DFT results

formula  space group  system  method  remark  result
HfTa5C6  No. 12  C_i^×, 36-atom supercell  DFT (PBEsol)  -  DOS within ~0.4 eV of EF 0.275 states/eV per atom
Pd8AuIn2  No. 12  -  DFT (PBEsol)  -  DOS within ~0.4 eV of EF 0.669 states/eV per atom
YRhBC  No. 129  O_C, site fraction 1/8  TM  -  DOS within ~0.4 eV of EF 0.356 states/eV per atom
NiSi2  No. 225  Mn_Si, site fraction 1/16  hybrid DFT (HSE06)  -  DOS within ~0.4 eV of EF 0.173 states/eV per atom; spin polarization ratio near the Fermi energy 5.76 %; net spin magnetisation per cell 4.616 μ_B; largest local spin magnetic moment μ_spin 4.057 μ_B
padmaite (PdBiSe)  -  -  DFT (LDA)  -  DOS within ~0.4 eV of EF 0.421 states/eV per atom
HfSi2  No. 15  Nb_Hf, site fraction 1/10  HSE03  -  DOS within ~0.4 eV of EF 0.258 states/eV per atom
Hf2Mn3Ga  No. 194  -  HSEsol  -  DOS within ~0.4 eV of EF 0.515 states/eV per atom
Mg15Mn  No. 187  V_Mg^× (site 3 of 5), 48-atom supercell  BLYP  -  DOS within ~0.4 eV of EF 0.475 states/eV per atom; spin polarization ratio near the Fermi energy -19.89 %; net spin magnetisation per cell 10.98 μ_B; largest local spin magnetic moment μ_spin 3.558 μ_B
PdNi2Ag3In9  No. 156  V_In^× (next to 3 Ag, 6 In, 1 Ni and 1 Pd), 45-atom supercell  hybrid DFT (HSE06)  -  DOS within ~0.4 eV of EF 0.262 states/eV per atom
Hf2Nb2Ti3C7  No. 166  -  r²SCAN+SOC  -  DOS within ~0.4 eV of EF 0.200 states/eV per atom
C14 Laves phase CaCd2  -  W_Ca, site fraction 1/12  vdW-DF3-opt2  -  DOS within ~0.4 eV of EF 0.560 states/eV per atom
YbCdGe  No. 157  Hg_Cd, site fraction 1/9  DFT (r2SCAN)  doubtful: two programs disagree under PBEsol  DOS within ~0.4 eV of EF 3.108 states/eV per atom
Au2Ag3In2  C2/m  Cu substituting for Ag (next to 5 Ag, 4 Au and 3 In), 1 in 12  hybrid DFT (HSE06)  -  DOS within ~0.4 eV of EF 0.222 states/eV per atom
WTiSi2C4  No. 156  Sn_Si (site 2 of 2), 25% Sn doping  hybrid DFT (HSE06)  -  DOS within ~0.4 eV of EF 0.222 states/eV per atom
Zr3Nb3C2N4  No. 99  -  SOGGA  -  DOS within ~0.4 eV of EF 0.357 states/eV per atom
BaPdZnSb2  No. 67  P_Sb (4-fold site), site fraction 1/12  DFT (PBEsol)  -  DOS within ~0.4 eV of EF 0.295 states/eV per atom
ScNi4Zn  No. 216  -  hybrid DFT (HSE06)  -  DOS within ~0.4 eV of EF 0.415 states/eV per atom
Ta2CoNi5Al4  No. 139  -  DFT (LDA)  -  DOS within ~0.4 eV of EF 0.681 states/eV per atom
TiNbMo  No. 156  Ta_Mo, site fraction 1/9  DFT (PBEsol)  -  DOS within ~0.4 eV of EF 1.173 states/eV per atom
CoPdSi4  No. 166  -  DFT (PBEsol)  -  DOS within ~0.4 eV of EF 0.204 states/eV per atom
NbRhP  No. 62  Nb_Rh^×, 24-atom supercell  TPSS  -  DOS within ~0.4 eV of EF 0.550 states/eV per atom
Ti2In  No. 63  Ga_In, site fraction 1/12  hybrid DFT (HSE06)  -  DOS within ~0.4 eV of EF 0.597 states/eV per atom
BaSrZn2SiSn  No. 156  Zn_i^×, 24-atom supercell  OFR2  -  DOS within ~0.4 eV of EF 0.334 states/eV per atom
rock salt InTe  -  Sn_In, site fraction 1/16  MS-B86bl  -  DOS within ~0.4 eV of EF 0.439 states/eV per atom